Calculated properties

With r²SCAN+rVV10, we obtain for Ca6Se5 [C2/m] a phonon contribution to the Helmholtz free energy (T = 50 K) of 28 meV atom⁻¹, a phonon contribution to the Helmholtz free energy (T = 100 K) of 24 meV atom⁻¹, a phonon contribution to the Helmholtz free energy (T = 200 K) of 4 meV atom⁻¹, a phonon contribution to the Helmholtz free energy (T = 298 K) of -27 meV atom⁻¹, a phonon contribution to the Helmholtz free energy (T = 600 K) of -166 meV atom⁻¹ and a phonon contribution to the Helmholtz free energy (T = 1000 K) of -410 meV atom⁻¹.
Calculations on O3-NaVS₂ with r2SCAN yield a phonon contribution to the Helmholtz free energy (T = 50 K) of 39 meV atom⁻¹, a phonon contribution to the Helmholtz free energy (T = 100 K) of 36 meV atom⁻¹, a phonon contribution to the Helmholtz free energy (T = 200 K) of 22 meV atom⁻¹, a phonon contribution to the Helmholtz free energy (T = 298 K) of -2 meV atom⁻¹, a phonon contribution to the Helmholtz free energy (T = 600 K) of -117 meV atom⁻¹ and a phonon contribution to the Helmholtz free energy (T = 1000 K) of -329 meV atom⁻¹.